According to r²SCAN, Ru3La2 (#64) has an ε2 at 3 eV excluding the intraband (Drude) term of 22 and an ε2 at 5 eV excluding the intraband (Drude) term of 8.9.
At the r²SCAN level, SnZn3Ag4Sr2 (#115) shows an ε2 at 3 eV excluding the intraband (Drude) term of 3.4 and an ε2 at 5 eV excluding the intraband (Drude) term of 4.0.
At the r²SCAN level, HfNiRuGa (F-43m) shows an ε2 at 0.5 eV excluding the intraband (Drude) term of 35, an ε2 at 0.75 eV excluding the intraband (Drude) term of 37, an ε2 at 1 eV excluding the intraband (Drude) term of 17, an ε2 at 1.25 eV excluding the intraband (Drude) term of 17, an ε2 at 1.5 eV excluding the intraband (Drude) term of 19 and an ε2 at 2 eV excluding the intraband (Drude) term of 17.
At the r²SCAN level, Ru3MgY4 (#123) shows an ε2 at 0.5 eV excluding the intraband (Drude) term of 72, an ε2 at 0.75 eV excluding the intraband (Drude) term of 33, an ε2 at 1 eV excluding the intraband (Drude) term of 29, an ε2 at 1.25 eV excluding the intraband (Drude) term of 26, an ε2 at 1.5 eV excluding the intraband (Drude) term of 20 and an ε2 at 2 eV excluding the intraband (Drude) term of 16.
According to r²SCAN, W3TiN4 (#221) has an ε2 at 3 eV excluding the intraband (Drude) term of 3.4 and an ε2 at 5 eV excluding the intraband (Drude) term of 4.1.
According to r²SCAN, RhTi4C2S (#187) has an ε2 at 0.5 eV excluding the intraband (Drude) term of 74, an ε2 at 0.75 eV excluding the intraband (Drude) term of 46, an ε2 at 1 eV excluding the intraband (Drude) term of 31, an ε2 at 1.25 eV excluding the intraband (Drude) term of 30, an ε2 at 1.5 eV excluding the intraband (Drude) term of 23 and an ε2 at 2 eV excluding the intraband (Drude) term of 18.
According to r²SCAN, Pd6LaCa8 (#148) has an ε2 at 3 eV excluding the intraband (Drude) term of 6.8 and an ε2 at 5 eV excluding the intraband (Drude) term of 5.3.
At the r²SCAN level, ZnPd3La3 (#63) shows an ε2 at 0.5 eV excluding the intraband (Drude) term of 71, an ε2 at 0.75 eV excluding the intraband (Drude) term of 54, an ε2 at 1 eV excluding the intraband (Drude) term of 45, an ε2 at 1.25 eV excluding the intraband (Drude) term of 34, an ε2 at 1.5 eV excluding the intraband (Drude) term of 24 and an ε2 at 2 eV excluding the intraband (Drude) term of 14.